Computed values

formula & case & method & remark & segregation energy from its most stable site in bulk Cu (negative if bound) (most stable site) [eV] \\
\hline
Ru impurity at the (111) Σ7 twist grain boundary in fcc Cu & boundary loaded with 0.86 solute atoms per nm² & r2SCAN & this method missed its lab check; the solute's site lies off the boundary plane & 0.02 \\